Compound, Space group, System, Method, Remark, Result
Al7N5P2, "R3m, #160", -, PET-OMat-S (machine-learned potential), -, shear modulus (Hill average) 76.37 GPa; Young's modulus (Hill average) 192.7 GPa; elastic constant C11 226.0 GPa; elastic constant C12 66.78 GPa; elastic constant C13 79.67 GPa; elastic constant C33 328.7 GPa
LiVRuSi, F-43m, on the lattice of LiTaRuSi, PET-OMat-S (machine-learned potential), -, shear modulus (Hill average) 68.32 GPa; Young's modulus (Hill average) 170.4 GPa; elastic constant C11 170.4 GPa; elastic constant C12 83.25 GPa; elastic constant C44 92.37 GPa; Poisson's ratio (Hill average) 0.247
Fe5RhPt2, "P3m1, #156", -, MACE-MPA-0 (machine-learned potential), -, shear modulus (Hill average) 39.66 GPa; Young's modulus (Hill average) 109.8 GPa; elastic constant C11 228.5 GPa; elastic constant C12 156.6 GPa; elastic constant C13 98.43 GPa; elastic constant C33 259.3 GPa
Ca3SnSe4, "P4/mmm, #123", -, r2SCAN meta-GGA, -, shear modulus (Hill average) 32.99 GPa; Young's modulus (Hill average) 81.76 GPa; elastic constant C11 96.92 GPa; elastic constant C12 42.50 GPa; elastic constant C13 18.38 GPa
Pd5Mn2Sb, I4/mmm, -, PET-OMat-S (machine-learned potential), not the ground state, shear modulus (Hill average) 39.29 GPa; Young's modulus (Hill average) 106.5 GPa; elastic constant C11 160.7 GPa; elastic constant C12 91.96 GPa; elastic constant C13 112.1 GPa; elastic constant C33 157.8 GPa
Sr3SnSe, "Pm-3m, #221", -, r2SCAN meta-GGA, -, shear modulus (Hill average) 21.19 GPa; Young's modulus (Hill average) 51.89 GPa; elastic constant C11 85.36 GPa; elastic constant C12 4.35 GPa; elastic constant C44 13.31 GPa
ordered Mg0.25Hg0.75Se, "Pc, #7", -, SevenNet-l3i5 (machine-learned potential), -, shear modulus (Hill average) 13.17 GPa; Young's modulus (Hill average) 35.79 GPa; highest zone-centre vibration of the computed cell 255.1 cm⁻¹; energy relative to the I-42m order -3.428 meV/atom; Poisson's ratio (Hill average) 0.359; longitudinal speed of sound in a polycrystal 3.029 km/s
Se2O, "C2, #5", -, PET-MAD-S 1.6+D3(BJ) (machine-learned potential), -, shear modulus (Hill average) 12.95 GPa; Young's modulus (Hill average) 32.24 GPa; Poisson's ratio (Hill average) 0.245; longitudinal speed of sound in a polycrystal 2.836 km/s; transverse speed of sound in a polycrystal 1.649 km/s; elastic Debye temperature 199.9 K
C26H16Se2, "P2/c, #13", -, rVV10, -, shear modulus (Hill average) 3.46 GPa; Young's modulus (Hill average) 9.55 GPa; Poisson's ratio (Hill average) 0.379
V3Cr3Ge2, R32, -, PET-OMat-S (machine-learned potential), -, shear modulus (Hill average) 106.9 GPa; Young's modulus (Hill average) 272.8 GPa; elastic constant C11 344.7 GPa; elastic constant C12 132.1 GPa; elastic constant C13 130.4 GPa; elastic constant C33 348.2 GPa
Fe6CoPtNi4, Amm2, -, PET-OMat-S (machine-learned potential), -, shear modulus (Hill average) 78.13 GPa; Young's modulus (Hill average) 202.9 GPa; Poisson's ratio (Hill average) 0.298; longitudinal speed of sound in a polycrystal 5.292 km/s; transverse speed of sound in a polycrystal 2.836 km/s; elastic Debye temperature 414.9 K
MoMn2Ga, Fm-3m, -, MACE-MPA-0 (machine-learned potential), -, shear modulus (Hill average) 102.8 GPa; Young's modulus (Hill average) 266.9 GPa; elastic constant C11 305.6 GPa; elastic constant C12 177.3 GPa; elastic constant C44 141.1 GPa; Poisson's ratio (Hill average) 0.298
Pb3Mg3S2Se4, "Cm, #8", -, SevenNet-l3i5 (machine-learned potential), -, shear modulus (Hill average) 6.15 GPa; Young's modulus (Hill average) 17.21 GPa; Poisson's ratio (Hill average) 0.400; longitudinal speed of sound in a polycrystal 2.784 km/s; transverse speed of sound in a polycrystal 1.139 km/s; elastic Debye temperature 121.7 K
Cu7Sb, "Fm-3m, #225", -, GFN1-xTB (tight binding), -, shear modulus (Hill average) 20.44 GPa; Young's modulus (Hill average) 57.33 GPa; elastic constant C11 110.8 GPa; elastic constant C12 91.45 GPa; elastic constant C44 33.57 GPa; Poisson's ratio (Hill average) 0.402
CdSc2SiO6, "R3, #146", -, MACE-MPA-0 (machine-learned potential), -, shear modulus (Hill average) 74.64 GPa; Young's modulus (Hill average) 193.7 GPa; elastic constant C11 302.5 GPa; elastic constant C12 136.2 GPa; elastic constant C13 85.23 GPa; elastic constant C33 241.0 GPa
WCuNi6, "P4/mmm, #123", -, EAM (force field), -, shear modulus (Hill average) 57.31 GPa; Young's modulus (Hill average) 155.8 GPa; elastic constant C11 208.2 GPa; elastic constant C12 189.2 GPa; elastic constant C13 166.9 GPa; elastic constant C33 205.8 GPa
AuYO2, "R-3m, #166", -, SevenNet-l3i5 (machine-learned potential), -, shear modulus (Hill average) 23.53 GPa; Young's modulus (Hill average) 65.98 GPa; highest zone-centre vibration of the computed cell 603.6 cm⁻¹; Poisson's ratio (Hill average) 0.402; longitudinal speed of sound in a polycrystal 4.311 km/s; transverse speed of sound in a polycrystal 1.745 km/s
CuNb2Sb3, "P-4m2, #115", -, PET-OMAD-S (machine-learned potential), -, shear modulus (Hill average) 69.76 GPa; Young's modulus (Hill average) 176.6 GPa; elastic constant C11 179.0 GPa; elastic constant C12 112.1 GPa; elastic constant C13 80.70 GPa; elastic constant C33 226.2 GPa
ordered Zn0.2Hg0.8S0.4Se0.6, "Imm2, #44", -, PET-MAD-S 1.6 (machine-learned potential), -, shear modulus (Hill average) 15.47 GPa; Young's modulus (Hill average) 42.23 GPa; Poisson's ratio (Hill average) 0.365; longitudinal speed of sound in a polycrystal 3.168 km/s; transverse speed of sound in a polycrystal 1.462 km/s; elastic Debye temperature 163.8 K
GdMnTiSn2, "I-4m2, #119", -, MACE-MPA-0 (machine-learned potential), not the ground state, shear modulus (Hill average) 28.14 GPa; Young's modulus (Hill average) 74.46 GPa; elastic constant C11 82.16 GPa; elastic constant C12 64.61 GPa; elastic constant C13 51.51 GPa; elastic constant C33 141.2 GPa
ThCr2Ge2, "I4/mmm, #139", -, MACE-MPA-0 (machine-learned potential), -, shear modulus (Hill average) 27.67 GPa; Young's modulus (Hill average) 76.34 GPa; Poisson's ratio (Hill average) 0.380; longitudinal speed of sound in a polycrystal 4.047 km/s; transverse speed of sound in a polycrystal 1.782 km/s; elastic Debye temperature 227.1 K
InSe2, "P1, #1", -, DFT (PBEsol), doubtful: this method may have relaxed the cell to another structure than the given one, shear modulus (Hill average) 13.82 GPa; Young's modulus (Hill average) 35.28 GPa
Ta3Ni, "Pm-3n, #223", on the lattice of Ta3Ru, r2SCAN meta-GGA, -, shear modulus (Hill average) 91.98 GPa; Young's modulus (Hill average) 236.0 GPa; elastic constant C11 368.9 GPa; elastic constant C12 87.24 GPa; elastic constant C44 68.71 GPa; largest spin moment on one atom 0.000 μB
CsAgC2, "P42/mmc, #131", -, r2SCAN meta-GGA, -, shear modulus (Hill average) 10.52 GPa; Young's modulus (Hill average) 27.55 GPa; elastic constant C11 131.5 GPa; elastic constant C12 4.76 GPa; elastic constant C13 7.46 GPa